First-principles data

a-Si₃N₄ with 4.3 NH₂/nm² and 4.3 NH/nm², reaction [C5H7O2]* + Mo(PhEt)2 → [C5H7O2]Mo(PhEt)* + PhEt (Mo(PhEt)2 = bis(ethylbenzene)molybdenum) at a full inhibitor layer of acetylacetone (enol) (bound by Hacac + NH2* → C5H7O2* + NH3; 3.4 per nm²), less one molecule per cell,, 1.16 nm² cell; optB88-vdW//r2SCAN+rVV10 (remark: not checked against measurements; from a constrained structure, not a true saddle; its edge-sharing tetrahedra may be unusually reactive; one patch of a glass that a learned potential made; the slab has a lower form; the top may be a constrained point on the way into the layer); apparent activation energy relative to the separated reactants: 0.05 eV
tetragonal (P42/nmc) Hf0.25Zr0.75O2 with Ge on 3.12% of the cation sites, stress-free, one quasi-random Zr24Hf7GeO64 cell; r2SCAN+rVV10 (remark: not checked against measurements); B_H: 195 GPa; modulus of rigidity (Hill average): 70 GPa
amorphous In-Ga oxide (In:Ga = 1:5), O atom (bonded to 3 Ga; 2.62 Å from the defect) at an O vacancy holding two H (charge +2; as one H on metal and a hydroxyl; the missing O was bonded to 1 In and 3 Ga; nearest metals Ga at 1.9 Å, Ga at 2.2 Å, Ga at 2.3 Å, In at 2.5 Å and Ga at 3.6 Å); r²SCAN (remark: not checked against measurements; a learned potential made the glass; without the cell's charged background, about 0.2 eV higher per unit of positive charge; with the core hole its sign may differ); initial-state O 1s core-level binding energy shift relative to the O average in the defect-free film: 0.29 eV; initial-state O 1s core-level binding energy shift relative to the same atom in the defect-free structure: -0.05 eV
OH-terminated amorphous InGaZnO₄ (6.9 OH nm⁻²), Br atom (bonded to Ga of the surface; accepting an H bond from O) of reacted HBr (split into Br (on Ga) and H (on O)), coverage 0.86 per nm²; HSE06 ΔSCF on r2SCAN+rVV10 geometries (remark: not checked against measurements; one small patch, and a learned potential made the glass; the surface is metastable, as it has a lower form; other products may be lower); Br 3d5/2 XPS chemical shift referenced to the Br atom bonded to H in the free HBr molecule: -3.24 eV
a-Ga-Zn-O (cation ratio Ga:Zn = 1:5), Ga atom (neighbours O at 1.80, 1.84, 1.87 and 1.90 Å; nearest metal Zn at 2.69 Å; 2.67 Å from the defect) at an O vacancy holding two H (charge +1; as two H on metals; the missing O was bonded to 2 Ga and 1 Zn; nearest metals Ga at 1.7 Å, Zn at 1.8 Å, Ga at 2.9 Å, Zn at 3.5 Å and Zn at 3.5 Å); HSE06 on r2SCAN geometries (remark: a learned potential made the glass; this form is never the stable one in HSE06); site-projected s spin magnetisation (PAW sphere): -0.002 electrons; p-projected spin density integrated over the atomic PAW sphere: -0.003 electrons; net spin of d character in the atom's projector augmented-wave sphere: 0.001 electrons
MgO(111) pre-hydroxylated to 13.1 bridging OH per nm², with 8.7 HF per nm² subsequently adsorbed, reaction HF(g) → HF(surface, split or whole), 0.92 nm² cell; r2SCAN+rVV10 (remark: not checked against measurements; a rebuilt layer, which a real surface needn't reach); mean energy change of the reaction on going from zero to this coverage: -1.48 eV; coverage-averaged reaction energy, 6.6 nm⁻² → this coverage: -1.45 eV
a-In-Zn-O (cation ratio In:Zn = 1:2), In atom (bonded to 5 O; 3.26 Å from the defect) at interstitial H (charge -1; as H on metal; nearest metals Zn at 1.6 Å, In at 2.0 Å, Zn at 2.3 Å, Zn at 2.8 Å and In at 3.3 Å); r²SCAN (remark: not checked against measurements; a learned potential made the glass; usually not the lowest form at this charge; without the cell's charged background, about 0.2 eV higher per unit of positive charge; with the core hole its sign may differ); initial-state In 1s core-level binding energy shift relative to the In average in the defect-free film: 0.11 eV; initial-state In 1s core-level binding energy shift relative to the same atom in the defect-free structure: -0.04 eV
atomic O adlayer on Ir(111), 1.03 nm² cell; RPBE//rev-vdW-DF2; E_f per adsorbate at 13.6 nm⁻² (average, referenced to O₂(g)): -0.79 eV
zinc blende GaN with Mg on 4.17% of the cation sites and Si on 4.17% of the cation sites, stress-free, one quasi-random Ga44Mg2Si2N48 cell; r2SCAN+rVV10; cell volume normalised by the number of cation sites: 22.52 Å^3
BuSH adsorbed on bare θ-TaN(0001), ending in Ta, coverage 1.12 per nm², intact; r2SCAN+rVV10 (remark: the surface is metastable, as it has a lower form; at best metastable, as a reacted form is lower in r2SCAN+rVV10); shortest S(adsorbate)-Ta(surface) bond length: 2.45 Å; maximum change in S–C bond length upon adsorption: 0.045 Å; maximum change in S–H bond length upon adsorption: 0.037 Å; maximum change in C–H bond length upon adsorption: 0.028 Å
unsupported 7-cation-layer HfO₂ (110) slab cleaved from the tetragonal P42/nmc phase, indexed on a 3.6 × 3.6 × 5.2 Å cell, bare, held to its symmetry; one-shot HSE06 on r2SCAN+rVV10 orbitals and geometries (remark: not checked against measurements; keeps its phase only while its symmetry is held); surface energy σ (mean of both faces): 1.8 J/m2; E − E(bulk monoclinic P21/c): 573.0 meV per cation
α-Al₂O₃, F_O–V_Al pair, charge -1, spin 1/2, about C1 symmetry, nucleus: Al with 6 O at 1.75 to 2.08 Å, 1.94 Å from the atom with the most spin; HSE; ²⁷Al nuclear quadrupole coupling constant (NQCC): -6.18 MHz; asymmetry parameter η: 0.43; spin density integrated over the atom's Voronoi cell: -0.006 electrons; l = 0 projected spin population in the atom's PAW sphere: -0.002 electrons; p-projected spin magnetization within the atom's PAW sphere: -0.003 electrons; d contribution to the site's PAW-sphere spin magnetisation: -0.001 electrons
fluorinated m-HfO₂(-111) with 18.3 F/nm², reaction Hf* + 4 F* + 4 Si(CH3)3(OCH3)(g) → Hf vacancy + Hf(OCH3)4(g) + 4 SiF(CH3)3(g) at a top Hf atom (originally bonded to already come out onto the surface, 6.3 Å from its site, and has 6 F), in a rebuilt form of the surface, 1.31 nm² cell; RPBE//r2SCAN+rVV10 (remark: r2SCAN+rVV10 missed its lab check on which materials etch; the surface has many rebuilt forms, and lower ones may exist; the surface is metastable, as it has a lower form); ΔE_rxn per atom removed (overall reaction): 0.68 eV
amorphous multicomponent oxide with In, Ga and Zn cations in a mole ratio of 5:1:3, O atom (neighbours Ga at 1.87 Å (which has 4 O), Zn at 1.88 Å (3 O), Zn at 1.91 Å (4 O); 2.86 Å from the defect) at an O vacancy (charge +2; the missing O was bonded to 2 In and 2 Zn; nearest metals In at 2.4 Å, Zn at 2.5 Å, Zn at 2.5 Å, In at 2.7 Å and Zn at 3.0 Å); LAK ΔSCF on r2SCAN geometries (remark: not checked against measurements; a learned potential made the glass; without the cell's charged background, about 0.2 eV higher per unit of positive charge); O 1s core-level shift (CLS) from the mean O binding energy in the pristine film: 0.39 eV
SiFI₃* ⟶ SiI₃* + F* at the Si-terminated (011) facet of IrSi (lattice constants b < a < c); RPBE//rev-vdW-DF2 (remark: the path may rise further; only an estimate, as no saddle converged); transition-state level on the energy profile, with the gas-phase reactant as zero: 0.81 eV
adsorbed Cu atom (Cu_ad) on free-standing monolayer 1T-SnS₂; HSE (remark: such values missed their lab check); trap level E_t − E_v (+/0): 1.65 eV; trap depth E_c − E_t (+/0): 0.87 eV; ε(+1/0) vs. vacuum: -5.79 eV
Au (space group Fm-3m), free-standing 0.71 nm thick (111) film, 3 atomic layers; RPBE on rescaled r2SCAN geometries (remark: this method missed its lab check on elements' work functions); WF: 5.09 eV
neutral C atom interacting with a neutral Ti atom in vacuum, lowest electronic state found; scalar-relativistic r2SCAN; HOMO energy at 0.8 Å: -2.50 eV; HOMO energy at 0.9 Å: -1.73 eV; HOMO energy at 1 Å: -2.65 eV; HOMO energy at 1.1 Å: -2.94 eV; HOMO energy at 1.2 Å: -3.22 eV; HOMO energy at 1.3 Å: -3.49 eV
Σ5 (430)/(100)[001] asymmetric tilt grain boundary in fluorite CoSi2; r²SCAN (remark: not checked against measurements); γ_GB: 1.024 J/m2; V_xs/A: 0.07 Å
gas-phase reaction MoH2Cp2 + SiCl(OSiH3)3 → MoH2CpCl + Si(OSiH3)3(cyclo[CHCHCHCHCH]), second reactant: a molecular model of a chloride; surface modeled: silica; ωB97M-V//ωB97X-D3(BJ) (remark: not checked against measurements; the saddle lies below the separated products); enthalpic barrier at 298 K from infinitely separated reactants along the singlet reaction path: 185.2 kJ/mol
perovskite compound LaScO₃, stress-free, space group Pnma; GGA-PBEsol (remark: not checked against measurements); lowest optical phonon frequency at q = 0 (20-atom cell, no non-analytic correction): 90 cm-1; frequency of the highest zone-center optical mode (20 atoms per cell, no LO/TO splitting): 660 cm-1
short-circuited W(110)/Hf₀.₅Zr₀.₅O₂(001)/W(110) capacitor with a polar Pca2_1 film, 8 cation planes thick, ordered alloy, bcc W strained to fit the film, abrupt single-domain model, polarization counted from cubic fluorite, with 1/6 O added for each outermost cation at its top interface, polarized toward the top interface; LDA on r2SCAN+rVV10 geometries (remark: not checked against measurements; includes any change in the interface's reconstruction); relative formation energy ΔE_f (stoichiometric interface as zero, O₂ reservoir at 0 K, uncorrected): -4.62 eV per O added
monoclinic ZrO₂ (space group No. 14), Cl_O–V_O pair, charge -2, spin 1/2, on the O site with 4 Zr at a mean 2.21 Å and the O site with 3 Zr at a mean 2.09 Å, about C1 symmetry, nucleus: Zr with 6 O at 2.06 to 2.26 Å, 3.47 Å from the atom with the most spin; HSE (remark: hardly checked against measurements for such a metal; the orbital term is left out, and may be large; the isotropic part lacks core polarization); axial hyperfine parameter b of ⁹¹Zr (defined by A∥ = a + 2b): -4.52 MHz
thermal ALD of Mo on Mo(110) using CpMo(CO)2(NO) followed by HCHO, doses: 10 Pa for 2 s then 100 Pa for 10 s, with 5 s purges; a mean-field microkinetic model on optB88-vdW//rev-vdW-DF2 (worse than guessing on published processes) (remark: this model missed its lab check; the model has no sink for the precursor's carbon, so any that stays limits growth; saturation is unsure, as dense layers rebuild the surface; no growth of Mo, with solid C favoured; that may be false, as this functional puts deposition too far uphill; not yet steady); net growth per cycle (GPC) of Mo at 200 °C: 0.00 atoms/nm²